Computed values

Compound & Symmetry & Theory & Result \\
\hline
hexagonal CrZnP$_2$ & P6$_3$/mmc & r²SCAN & net spin moment 0.0 μ_B/atom \\
triclinic AgOF & P$\bar{1}$ & r²SCAN & D$_{calc}$ 5.28 g/cc; signed distance to the hull of all other phases (positive above) 48 meV atom⁻¹; energy of cohesion 2.91 eV per atom \\